First-principles data

HSE06 ΔSCF on r²SCAN+rVV10 geometries run on a-SiO2 (4.1 OH/nm²), Cl atom (in Cl3Ta; bonded to Ta; accepting an H bond from O; Cl-Ta 2.33 Å; one of 2 alike) of the adsorbed product of the step O-H* + O-TaCl4* → (O)2TaCl3* + HCl (earlier: TaCl5 binds at O-H and loses Cl as HCl), coverage 0.69 per nm² (remark: not checked against measurements; one small patch, and a learned potential made the glass; the surface is metastable, as it has a lower form; the product may have lower forms) finished: Cl 2p3/2 BE shift (ref. average of the inequivalent Ta-bonded Cl atoms in TaCl5 gas) = -0.44 eV